According to PBE, β-O<sub>7</sub>V<sub>2</sub>Zn<sub>2</sub> (pressure: 3 GPa) has an electron band mass of 1.34 m0.
At the rev-vdW-DF2 level, MoSeTe in P-6m2 (biaxially strained by -1% in the (0001) plane) (remark: without LO-TO splitting) shows a top zone-centre optical mode of 334 cm-1.
According to PBEsol, AlGa<sub>3</sub>O<sub>6</sub> in R3 has a hole conductivity effective mass (directional harmonic mean) of 1.457 m0.
At the r2SCAN level, In<sub>2</sub>N<sub>5</sub>Sc<sub>3</sub> in I4/mmm shows a calculated lowest direct band-gap energy E<sub>dir</sub> of 0.964 eV.
According to GLLB-SC, MoSe<sub>8</sub>W<sub>3</sub> in Pmm2 (pressure: 6 GPa) has a hole conductivity effective mass (directional harmonic mean) of 0.737 m0.
At the WC level, PSnTi<sub>2</sub> in P6<sub>3</sub>/mmc (same cell size and shape as Ti<sub>2</sub>BSn) shows an average DOS within approximately ±0.2 eV of the Fermi level of 0.634 states/eV per atom.
At the PBE+D3(BJ) level, AlPN2 in P3m1 (on the lattice of AlBN2) shows an average DOS within approximately ±0.4 eV of the Fermi level of 0.135 states/eV per atom.
At the PET-MAD-S 1.6 (machine-learned potential) level, ZrZn3 in Pm-3m (remark: without LO-TO splitting) shows a top zone-centre optical mode of 230 cm-1.